Calculated properties

When the reaction O-H* + Hf(NEtMe)4 → O-Hf(NEtMe)3* + HNEtMe (first ligand exchange) on hydroxylated monoclinic HfO₂(1̄11), with 2.3 terminal OH, 2.3 bridging OH and 2.3 H₂O per nm² (A_cell = 1.31 nm²) is calculated with HSE06-D3(BJ)//r2SCAN+rVV10, the theoretical thin-slab band gap including surface states before the reaction is 5.84 eV, the highest occupied level of the slab relative to the vacuum level before the reaction is -7.30 eV, the slab LUMO energy relative to vacuum before the reaction step is -1.46 eV and the theoretical HOMO–LUMO gap of the thin slab at the TS (including surface states) is 3.98 eV.
When Co(Me-amd)2 adsorbed on Co/Si-terminated CoSi(100) precovered with 6.4 Cl per nm² (1.56 nm² cell, Me-amd: N,N'-dimethylacetamidinate) is calculated with rev-vdW-DF2 (remark: this method missed its lab check on clean surfaces), the energy of adsorption (negative = exothermic) is -2.84 eV and the ΔE_ads relative to the clean surface (positive = weaker adsorption) is 2.02 eV.
We ran ωB97M-V//ωB97X-D3(BJ) on the vapor-phase ligand metathesis of MoF₅ with SiH(CH₃)₃ giving MoHF₄ and SiF(CH₃)₃ (remark: not checked against measurements) and found that its enthalpy change of the reaction at 298 K is -70.4 kJ mol⁻¹, its ΔGr at 1 bar and 100 °C is -69.9 kJ mol⁻¹, its ΔGr at 1 bar and 200 °C is -70.1 kJ mol⁻¹, its ΔGr at 1 bar and 300 °C is -70.4 kJ mol⁻¹ and its ΔGr at 1 bar and 400 °C is -70.8 kJ mol⁻¹.
We ran RPBE on rescaled r2SCAN geometries on one additional F atom incorporated in an amorphous Ta₃₆Si₁₄N₅₀ matrix (avg. over cells, lowest-energy site occupancy 1/2, equilibrium with F₂ (ideal gas)) (remark: not checked against measurements; a cell of the glass isn't fully settled; a most stable site has a host atom moved to another place, and a lower one may have been missed; a learned potential made the glass) and found that its log₁₀[p_gas(25 °C)/bar] is -107.5, its log₁₀[p_gas(100 °C)/bar] is -84.2 and its log₁₀[p_gas(400 °C)/bar] is -42.9.
We ran HSE06 hybrid DFT on F on O's site next to Nb on Zr's site in monoclinic ZrO2 [P21/c] (charge +1, spin 1/2, on the O site with 3 Zr at a mean 2.09 Å, about C1 symmetry, nucleus: Nb with 6 O at 1.99 to 2.22 Å and 1 F at 2.23 Å, part of the defect and with the most spin) (remark: transition-metal guests' couplings missed their lab check; much of the isotropic part may be the PAW potential's error; the PAW potential put a test molecule's isotropic part far off; the orbital term is left out, and may be large) and found that its ⁹³Nb isotropic hyperfine coupling constant is -282 MHz.
We ran ωB97X-D3(BJ) on the reactant complex of the gas-phase abstraction Ru(acac)2(CO)2 + CH3 → Ru(CH3C(O)CHC(CH2)O)(acac)(CO)2 + CH4 (doublet; acac: acetylacetonate) and found that its length of the C–H bond that is cleaved in the reaction is 1.10 Å, its Mayer bond order (MBO) of the C–H bond cleaved during the reaction is 0.94, its C-H internuclear distance for the bond formed in going from reactants to products is 2.74 Å and its bond order (Mayer) of the C–H bond formed on going from reactants to products is 0.03.
We ran r2SCAN+rVV10 on Bi_1 on monolayer WS₂ (remark: this method missed its lab check on barriers) and found that its adatom migration barrier for hopping in the most favorable direction is 0.015 eV.
When MoF₂(a) → MoF(a) + F(a) on the Si-terminated (110) face of Mo₅Si₃ is calculated with harmonic transition-state theory on rev-vdW-DF2 (remark: this method missed its lab check on barriers; no saddle, as the path falls straight to the products), the log10 k_fwd (s⁻¹) at 200 °C is 12.3, the log10 k_fwd (s⁻¹) at 300 °C is 12.4, the log10 k_fwd (s⁻¹) at 400 °C is 12.4 and the log₁₀(k_−1/s⁻¹), reverse step, per site with θ = 1 for each reacting adsorbate, T = 300 °C is 8.2.
When the removal of one surface atom as GeCl(g) on Ge(111), H-capped at every top Ge atom, with Cl in place of 7.2 H per nm² (1.25 nm² slab cell) is calculated with HSE06//r2SCAN+rVV10 (remark: not checked against measurements; an upper bound), the removal energy at the easiest site found, with any ligands taken from the surface is 4.48 eV.
When an adatom of O on free-standing monolayer 1T-SnS2 is calculated with dielectric-dependent range-separated hybrid r2SCAN (remark: the defect holds the carrier little better than the perfect sheet does; the same atoms are lower as another defect; one charge is never the lowest in HSE06 (negative U); such values missed their lab check), the (1+/0) level relative to the valence band maximum is 0.06 eV.
We ran r2SCAN ΔSCF on an In atom (with a share of the trapped electrons; neighbours O at 2.20, 2.22, 2.27, 2.30 and 2.44 Å; nearest metal Ga at 2.93 Å; 2.07 Å from the defect) at an O vacancy (charge 0; the missing O was bonded to 1 In and 2 Ga; nearest metals Ga at 1.5 Å, In at 2.1 Å, Ga at 2.1 Å, In at 3.0 Å and In at 3.5 Å) in amorphous indium gallium oxide with an atomic In:Ga ratio of 2:1 (remark: not checked against measurements; a learned potential made the glass) and found that its In 3d XPS binding energy shift vs. the mean over In atoms in the defect-free film is 0.08 eV.
We ran ωB97M-V/SMD//B3LYP-D4 on Ge-Si bond breaking by HF(aq) plus H₃O⁺(aq) in SiGe modeled as a GeH(OH)₂-SiH₃ cluster (microsolvated by 3 additional H2O, c(preassociated etchant) = 1 mol/L, associative path) (remark: this method missed its lab check; ωB97M-V's barriers for Ge and SiGe are far above those from measured etch rates) and found that its Δ‡G at 25 °C (greatest increase from the reactants or any preceding local minimum, counting those off the path) is 177.7 kJ mol⁻¹ and its log₁₀(k_TST/s⁻¹) per bond (25 °C, [preassociated etchant] = 1 M) is -18.3.
When the surface reaction RhCl₃(ads) → RhCl₂(ads) + Cl(ads) on Al/Rh-terminated RhAl(110) initially covered with 11.9 H adatoms per nm² (slab cell with a surface area of 1.01 nm²) is calculated with optB88-vdW//rev-vdW-DF2 (remark: the same calculation in rev-vdW-DF2 missed its lab check on clean surfaces' barriers; it may split as it lands), the activation barrier relative to the adsorbed reactant is 0.49 eV.
When GaN(0001) after 5.7 HF per nm² adsorb on a surface having three Ga–OH and one Ga–H₂O per four top-layer Ga atoms (1.05 nm² slab cell) is calculated with rev-vdW-DF2//r2SCAN+rVV10 (remark: a rebuilt layer, which a real surface needn't reach; the polar slab has an unscreened field; the starting surface has a lower form), the ΔV_vac relative to the unmodified surface, referenced to the bulk-like potential in the slab interior is 0.76 eV.
We ran r2SCAN on rescaled PBEsol geometries on a freestanding [111]-oriented nanowire, 0.83 nm in diameter, of cobalt (Co) [Fm3̄m, no. 225] (31-atom repeat unit, axial transport at 300 K) (remark: not checked against measurements; a lower magnetic state may have been missed) and found that its G_ball is 3.74 G₀, its ballistic electrical conductance divided by cross-section area is 0.524 ×10¹⁵ S/m², its Sharvin conductance per unit area relative to the bulk value is 0.426, its electrical conductivity normalized to the bulk value for the same constant relaxation time is 0.252 and its relative contribution of the majority spin channel to the total ballistic conductance is 51 %.
We ran rev-vdW-DF2 on Al(CH3CH(CH2)CH3)3 adsorbed on Al/Ni-terminated NiAl(110) precovered with 1.8 acac per nm² (1.64 nm² cell, acac: acetylacetonate) and found that its net Bader charge of the adsorbate is -0.25 e, its change in surface work function after adsorption is 0.19 eV and its wavenumber of the stiffest harmonic adsorbate mode is 3026 cm^-1.
When the Hᵢ defect in cuprite (copper(I) oxide) (μ_tot(q = 0) = 1 μB, μ_tot(q = -1) = 0 μB, q = 0 in a metastable atomic configuration) is calculated with DD-r2SCAN, the (0/1-) level relative to the valence band maximum is 1.01 eV and the (0/1-) level's depth below the conduction band minimum is 1.13 eV.
When the Wᵢ defect in corundum (aluminum oxide) (M_tot = 2 μ_B at q = +2, M_tot = 1 μ_B at q = +1) is calculated with HSE06 + one-dimensional multiphonon theory (remark: from an extrapolated curve; other routes probably dominate; depends on where the coupling is taken; such values missed their lab check badly, and real capture can be far faster), the σn (direct multiphonon, 300 K, q = +2) is 1.6e-18 cm², the σn (direct multiphonon, 150 K, q = +2) is 2.3e-18 cm², the σn (direct multiphonon, 450 K, q = +2) is 2.3e-18 cm², the Cn (300 K, direct multiphonon capture, defect charge q = +2 before capture) is 3.1e-11 cm³/s and the activation energy of the electron capture cross-section near 300 K, charge state +2 is 0.01 eV.
When Si–O bond cleavage in SiF₃-OSi(OH)₃ (a cluster model of SiO₂) by HF₂⁻ in aqueous solution (explicit solvation by 6 further H2O, 1 mol dm⁻³ etchant, by an associative mechanism) is calculated with LC-ωPBE-D3(BJ)/SMD//B3LYP-D4 (remark: this method missed its lab check; the change with temperature is unreliable), the log10 of the per-bond transition state theory rate in s⁻¹ at 80 °C in 1 M etchant is 8.1.
When the reaction Ga-O + H2 → Ga-H + H-O of one molecule with one Ga-O bond in Ga₂O₃ glass (single reaction site picked for a low TS: breaking bond 1.79 Å, first shell of attacked Ga 4 O, first shell of leaving O 2 Ga, angle at leaving atom 103°) is calculated with transition-state theory on r2SCAN+rVV10 (remark: not checked against measurements; a learned potential made the glass; other bonds change too; the search is unsure in glasses with a metal; reducing the cations instead may be far more favourable; includes a lasting rearrangement of the glass; no tunnelling or back reaction), the log10 of the number of reactions per bond per second at 400 °C when equilibrated with the gas at 1 bar is 3.2 and the log10 of the number of reactions per bond per second at 900 °C when equilibrated with the gas at 1 bar is 4.6.
We ran r2SCAN+rVV10 on rev-vdW-DF2 geometries on an ordered monolayer of the carboxylic acid C8H8O2 (R-COOH → RCOO* + ½ H2, R = benzyl) on adsorbate-free Ru(0001) surface (surface density 4.54 molecules per nm², 2 in each cell) (remark: this kind of calculation missed its lab check; such changes were mostly too negative) and found that its overlayer-induced change in work function ΔW is -1.38 eV.
When N on O's site next to W on In's site in InGaZnO4 [P2/m] (Ga and Zn ordered in rows, charge +1, spin 1/2, on the In site with 6 O at a mean 2.19 Å and the O site with 1 Ga and 3 In at a mean 2.15 Å, about Cs symmetry, nucleus: In with 6 O at 2.15 to 2.23 Å, 3.32 Å from the atom with the most spin, mean of 2 alike) is calculated with HSE06 hybrid DFT (remark: sensitive to the k-mesh; the isotropic part lacks core polarization), the smallest-magnitude principal value of the ¹¹⁵In hyperfine tensor is 520 MHz, the principal ¹¹⁵In hyperfine coupling constant of intermediate magnitude is 522 MHz and the A(¹¹⁵In) principal value (largest in magnitude) is 540 MHz.
We ran r2SCAN ΔSCF on r2SCAN+rVV10 geometries on a C atom (in C2H5; bonded to 2 H and C, and to Ti of the surface) of the adsorbed product of the step ZnEt2 → ZnEt* + Et* on bare rutile-phase TiO₂ (110) substrate (θ = 0.87 nm⁻²) (remark: not checked against measurements; the product may have lower forms) and found that its core-level C 1s binding-energy shift relative to C bonded to 3 H and C in gaseous ZnEt2 is -1.66 eV, its initial-state part of the C 1s shift (relative to C bonded to 3 H and C in gaseous ZnEt2) is 0.71 eV and its final-state (screening) part of the C 1s shift relative to C bonded to 3 H and C in gaseous ZnEt2 is -2.37 eV.
When the reaction Si3H8* → SiH3SiHSiH3* + H* on Si-terminated PtSi(011) (axes b < a < c) precovered with 3.8 CH3 per nm² (slab cell with a surface area of 1.58 nm²) is calculated with r2SCAN+rVV10//rev-vdW-DF2 (remark: not checked against measurements), the reaction energy for separately adsorbed reactants and products is -1.62 eV.